Simulation summary

| crystal | symmetry | theory | remark | E_mix (ref. YTiPd6 and YTiCu6, both Pmm2) [meV per atom] |
|---|---|---|---|---|
| YTiCu3Pd3 | Pm, no. 6 | MS-PBEl | doubtful: it includes the strain energy of another functional's geometry | -31.99 |